We ran r2SCAN on CuMg4Ni (P4/mcc) and found that its ε″ (interband, 3 eV) is 8.3 and its ε″ (interband, 5 eV) is 2.6.